Simulation summary

crystal & space group & case & theory & result \\
\hline
Cs$_{2}$Ni$_{3}$S$_{4}$ & P6$_{3}$/mmc & for T = 300 K & r2SCAN+rVV10 & wavenumber below which vibrational modes carry 50% of the heat current 45 cm-1; wavenumber below which vibrational modes carry 90% of the heat current 165 cm-1 \\
InSbSe & Cm & for T = 300 K & r2SCAN+rVV10 & median phonon group velocity (heat-carrying modes, minimum-κ direction) 1.1 km s⁻¹; median relaxation time τ of the heat carriers in the most thermally resistive direction 38 ps \\
TlBa$_{2}$(OH)$_{7}$ & C2/c & free carriers (electrons) & r2SCAN + spin-orbit coupling & maximum S²σ/τ at 300 K 2.9 ×10¹⁰ W/(m K² s); maximum S²σ/τ at 600 K 8.1 ×10¹⁰ W/(m K² s); maximum S²σ/τ at 900 K 14 ×10¹⁰ W/(m K² s) \\
Ti$_{2}$S & Pnnm & - & DFT-PBEsol & electron-phonon coupling parameter λ$_{ep}$ 0.35; percentage of the electron-phonon coupling constant λ from the three lowest branches 7 %; T$_{c}$ 0.14 K; anisotropic superconducting transition temperature 0.14 K; critical temperature T$_{c}$ estimated with McMillan's equation 0.16 K; critical temperature T$_{c}$ estimated with the Allen–Dynes equation 0.16 K \\